DFT results

crystal, space group, system, functional, remark, result
IrSi, Pnma, "dissolved Sn, rich limits set by the pure elements or spontaneous vacancies, ignoring other compounds", optB86b-vdW on r2SCAN geometries, the same calculation in r2SCAN missed its lab check; this route is in doubt, "equilibrium activation energy for diffusion by the Si vacancy mechanism, relative to its most stable site (Ir-rich limit) 3.22 eV; equilibrium activation energy Q for diffusion via Si vacancies in the Si-rich limit, measured from its lowest-energy site 5.14 eV"
nickel monosilicide (NiSi), Pnma, "La impurity, chemical-potential range limited by precipitation of the pure elements or by vacancies forming spontaneously, without other compounds as competing phases", PBEsol on r2SCAN geometries, the same calculation in r2SCAN missed its lab check; may not be converged with the cell's size; this route is in doubt, "equilibrium activation energy for diffusion by the Si vacancy mechanism, relative to its most stable site (Ni-rich limit) 0.48 eV; equilibrium activation energy Q for diffusion via Si vacancies in the Si-rich limit, measured from its lowest-energy site 1.66 eV"
rhodium silicide (RhSi), Pnma, "Ir impurity, chemical-potential range limited by precipitation of the pure elements or by vacancies forming spontaneously, without other compounds as competing phases", optB86b-vdW on r2SCAN geometries, the same calculation in r2SCAN missed its lab check; may not be converged with the cell's size; this route is in doubt, "equilibrium activation energy for diffusion by the Si vacancy mechanism, relative to its most stable site (Rh-rich limit) 3.50 eV; equilibrium activation energy Q for diffusion via Si vacancies in the Si-rich limit, measured from its lowest-energy site 8.20 eV"
ruthenium monosilicide (RuSi), Pm-3m, "Ni impurity, chemical-potential range limited by precipitation of the pure elements or by vacancies forming spontaneously, without other compounds as competing phases", RPBE on r2SCAN geometries, the same calculation in r2SCAN missed its lab check; may not be converged with the cell's size; this route is in doubt, "equilibrium activation energy for diffusion by the Si vacancy mechanism, relative to its most stable site (Ru-rich limit) 2.75 eV; equilibrium activation energy Q for diffusion via Si vacancies in the Si-rich limit, measured from its lowest-energy site 3.95 eV"
nickel disilicide (NiSi2), Fm-3m, "Li impurity, chemical-potential range limited by precipitation of the pure elements or by vacancies forming spontaneously, without other compounds as competing phases", PBEsol on r2SCAN geometries, the same calculation in r2SCAN missed its lab check; may not be converged with the cell's size; this route is in doubt, "equilibrium activation energy for diffusion by the Si vacancy mechanism, relative to its most stable site (Ni-rich limit) 1.61 eV; equilibrium activation energy Q for diffusion via Si vacancies in the Si-rich limit, measured from its lowest-energy site 2.29 eV"